DFT results

[r2SCAN+rVV10] hydrogen-containing amorphous carbon (36 at.% H, cell formula C96H54), reaction C=C + HCl → C(Cl)-CH of one molecule with one C=C bond, at one 1.32 Å bond picked as typical, with the attacked C bonded to 3 C, and the double bond's other C to 3 C at angles of 116° and 126° to the bond, with the molecule beside it, before it reacts (remark: the glass is a bond-switching model): Bader charge of the attacked C = 0.02 e, Bader charge of the double bond's other C = -0.13 e, Bader charge of the molecule's Cl = -0.40 e, Bader charge of the transferred H = 0.34 e